formula  symmetry  system  functional  remark  result
TiTa2Si2C5  P3m1, No. 156  at 10 GPa  DFT (r2SCAN)  -  density of electronic states g(E) within roughly 0.2 eV on either side of the Fermi level 0.314 states/eV per atom
NiPt2Ge3  R3m, No. 160  -  optB86b-vdW  -  density of electronic states g(E) within roughly 0.2 eV on either side of the Fermi level 0.568 states/eV per atom
TaMoTiC3  P3m1, No. 156  ε = -3% along [0001], all other strain components zero  DFT-PBEsol  -  density of electronic states g(E) within roughly 0.2 eV on either side of the Fermi level 0.380 states/eV per atom; strain energy 16.94 meV/atom; axial stress under uniaxial loading (tensile positive) -17.39 GPa
PbFeMn2  P4/mmm, No. 123  -  DFT (LDA)  -  density of electronic states g(E) within roughly 0.2 eV on either side of the Fermi level 1.094 states/eV per atom; mean magnitude of the group velocity on the Fermi surface 1.696 10⁵ m/s; spin polarization P close to the Fermi level -13.01 %; largest atomic spin magnetic moment 2.566 Bohr magnetons; MAE (positive for easy axis) -0.177 meV/atom; uniaxial magnetocrystalline anisotropy constant K_u (positive for easy axis) -1.944 MJ/m³
Ti3SeTe5  P3m1, No. 156  with the lattice vectors of Zr3SeTe5  mBEEF  -  density of electronic states g(E) within roughly 0.2 eV on either side of the Fermi level 0.424 states/eV per atom
BrI  F-43m  -  r2SCAN+D3(BJ)  -  density of electronic states g(E) within roughly 0.2 eV on either side of the Fermi level 2.505 states/eV per atom; mean magnitude of the group velocity on the Fermi surface 2.179 10⁵ m/s; structural energy difference relative to the Cmcm form 746.1 meV/atom
NiMn2Fe3  C2/m, No. 12  at 9 GPa  AM05  -  density of electronic states g(E) within roughly 0.2 eV on either side of the Fermi level 1.095 states/eV per atom; spin polarization P close to the Fermi level 2.68 %; largest atomic spin magnetic moment 0.756 Bohr magnetons
RhOsLa2Si4  Amm2, No. 38  -  hybrid DFT (HSE06)  -  density of electronic states g(E) within roughly 0.2 eV on either side of the Fermi level 0.300 states/eV per atom
HfSi2  P6222  on the lattice of TiSi2  DFT-PBEsol  -  density of electronic states g(E) within roughly 0.2 eV on either side of the Fermi level 0.321 states/eV per atom
Al5AgTi4  P4/mmm, No. 123  under uniaxial strain of +2.4% in the [001] direction  DFT-PBEsol  -  density of electronic states g(E) within roughly 0.2 eV on either side of the Fermi level 0.742 states/eV per atom; strain energy 2.302 meV/atom; axial stress under uniaxial loading (tensile positive) 2.043 GPa
PtTiSi2  Pmmm, No. 47  under uniaxial strain of -1% in the [010] direction  DFT (LDA)  -  density of electronic states g(E) within roughly 0.2 eV on either side of the Fermi level 0.551 states/eV per atom; mean magnitude of the group velocity on the Fermi surface 4.667 10⁵ m/s
Cd3Ag2Au4  C2/m, No. 12  -2.4% biaxial strain parallel to (010)  DFT-PBEsol  -  density of electronic states g(E) within roughly 0.2 eV on either side of the Fermi level 0.297 states/eV per atom; average in-plane stress (tensile positive) -3.890 GPa
GaZnAg6  P-6m2, No. 187  at 6 GPa  r2SCAN+D3(BJ)  doubtful: the k-mesh, or the interpolation on it, may be too coarse  density of electronic states g(E) within roughly 0.2 eV on either side of the Fermi level 0.269 states/eV per atom
PtGe3Ni2Si3  Amm2, No. 38  -  DFT (LDA)  -  density of electronic states g(E) within roughly 0.2 eV on either side of the Fermi level 0.397 states/eV per atom
Fe6Co  R-3m  -  BEEF-vdW  -  density of electronic states g(E) within roughly 0.2 eV on either side of the Fermi level 0.732 states/eV per atom; spin polarization P close to the Fermi level 28.65 %; largest atomic spin magnetic moment 2.500 Bohr magnetons
Ag4Sr  I4/mmm, No. 139  +0.8% biaxial strain parallel to (100)  DFT (r2SCAN)  -  density of electronic states g(E) within roughly 0.2 eV on either side of the Fermi level 0.352 states/eV per atom; strain energy 0.256 meV/atom; average in-plane stress (tensile positive) 0.242 GPa